DFT (PBEsol) predicts that Cl diffusion along the bcc Mo Σ3[1-10](112) STGB (remark: the same calculation in r2SCAN missed its lab check) has an excess energy of Cl on a substitutional site over the most favorable Cl configuration there of 0.00 eV and an energy of interstitial or interstitialcy Cl above the most favourable Cl configuration there of 1.34 eV.